- polar orthorhombic ZrO2 (space group Pca2_1) with 6.25% of the cations replaced by Y and 3.12% of the anions replaced by H, fully relaxed, single Zr30Y2O62H2 SQS: r²SCAN+rVV10 mean net Bader charge of Y 2.23 e, mean net Bader charge of Zr 2.68 e, mean net Bader charge of O -1.35 e, mean net Bader charge of H -0.66 e